{"formula": "the reaction CH2CNHC* → CH2CNC* + H* on Ni(111)", "xc": "harmonic transition-state theory on rev-vdW-DF2", "remark": "this method missed its lab check on barriers", "log10 of the forward rate constant in s⁻¹ (200 °C)": 2.4, "log10 of the forward rate constant in s⁻¹ (300 °C)": 4.3, "log10 of the forward rate constant in s⁻¹ (400 °C)": 5.6, "log10 of the backward rate constant in s⁻¹ (300 °C, per site at unit coverages)": 2.4}
{"formula": "gas-phase protolysis Ir(acac)(cod) + HCl → Ir(cod)Cl + Hacac", "case": "Hacac: acetylacetone (enol), acac: acetylacetonate, cod: 1,5-cyclooctadiene", "xc": "ωB97M-V//ωB97X-D3(BJ)", "remark": "this method missed its lab check on activation energies; the saddle lies below the separated products", "activation enthalpy at 298 K (from separated reactants, singlet path) [kJ/mol]": 32.5}
{"formula": "Al2O3 (amorphous, 7.2 surface OH per nm²)", "case": "N atom (bonded to 2 C and Si; accepting an H bond from O) of intact adsorbed SiMe2(NMe2)2, coverage 0.90 × 10¹⁴ cm⁻²", "xc": "HSE06 ΔSCF on r2SCAN+rVV10 geometries", "remark": "its lab check passed, but had no case like this; one small patch, and a learned potential made the glass; the surface is metastable, as it has a lower form", "core-level N 1s binding energy (from the vacuum level of the adsorbate-free surface, calibrated to one measured line) [eV]": 404.66}
{"formula": "diamond cubic Si", "sg": "Fd-3m", "case": "interstitial Ti, charge +2, spin 1, about C3v symmetry, nucleus: Si with 4 Si at 2.35 to 2.36 Å, 4.51 Å from the atom with the most spin, mean of 6 alike", "xc": "r2SCAN on HSE06 geometries", "remark": "the isotropic part lacks core polarization", "isotropic ²⁹Si hyperfine coupling a [MHz]": -4.81, "axial ²⁹Si hyperfine coupling b (A∥ = a + 2b) [MHz]": -0.21}
{"formula": "gaseous YCl3(C2H4)", "case": "name: trichloro(ethylene)yttrium", "xc": "ωB97M-V//ωB97X-D3(BJ)", "remark": "not checked against measurements; DFT may falsely share the charge between the ion's pieces", "adiabatic ionization energy (the cation is in loosely held pieces) [eV]": 10.02}
{"formula": "gas-phase dissociation TaMeCl4⁺ → TaCl4 + CH3⁺", "xc": "ωB97M-V//ωB97X-D3(BJ)", "remark": "not checked against measurements", "dissociation energy at 0 K [eV]": 2.89}
{"formula": "dissociative ionization of gaseous MoOClI into MoOCl + I⁺ + 2 e⁻ by electron impact", "xc": "B2GP-PLYP-D3(BJ)//ωB97X-D3(BJ)", "remark": "not checked against measurements; includes a large, rough spin-orbit shift", "thermochemical threshold energy at 0 K [eV]": 13.50}
{"formula": "Cu_4/RuAl(110) (clean surface)", "case": "adsorbed without reacting with the surface", "xc": "RPBE", "remark": "the same calculation in r2SCAN+rVV10 missed its lab check", "energy of the heaped or upright form less the flat-lying form [eV]": 0.81}